Computed values

DFT (r2SCAN) gives La2O2(SeO3) in Pc (remark: signs depend on the cell's orientation) an electronic term of the EO tensor element r31 of 0.04 pm/V, an electronic term of the EO tensor element r11 of -0.22 pm/V, an electronic term of the EO tensor element r33 of 0.21 pm/V, an electronic term of the EO tensor element r13 of 0.12 pm/V, an electronic term of the EO tensor element r51 of 0.11 pm/V and an electronic term of the EO tensor element r53 of 0.04 pm/V.
DFT (r2SCAN) predicts that As₂InO₈Y in I4̄m2, no. 119 (evaluated at temperature T = 300 K) has a lattice thermal conductivity (κl) along [100] of 5.1 W/(m K), a b-axis lattice thermal conductivity of 5.1 W/(m K) and a lattice thermal conductivity κl in the c direction of 6.7 W/(m K).